First-principles data

| formula | space group | method | result |
|---|---|---|---|
| BiSbAs2Se2 | C2/m | r2SCAN+D3(BJ) | mass density 6.508 g/cm^3; avg. NN distance rNN 2.609 Å; a 20.80 Å; b 5.615 Å; c-axis length 5.791 Å; lattice angle β of the conventional cell 105.5 degrees |
| WCo8 | I4/mmm | r2SCAN | mass density 10.70 g/cm^3; avg. NN distance rNN 2.460 Å; a 7.550 Å; c-axis length 3.567 Å; mean separation ⟨d⟩ between cobalt and its 12 closest neighbors 2.515 Å |
| NaLiO2 | Cmmm | HSE06 | mass density 2.058 g/cm^3; avg. NN distance rNN 1.768 Å; mean separation ⟨d⟩ between lithium and its 4 closest neighbors 1.954 Å; mean separation ⟨d⟩ between sodium and its 4 closest neighbors 2.240 Å |
| Ba4 O1 S3 | P4̄3m, No. 215 | PBEsol | mass density 3.721 g/cm^3; avg. NN distance rNN 2.744 Å; a 6.658 Å; mean separation ⟨d⟩ between oxygen and its 4 closest neighbors 2.595 Å; mean separation ⟨d⟩ between sulfur and its 4 closest neighbors 2.991 Å |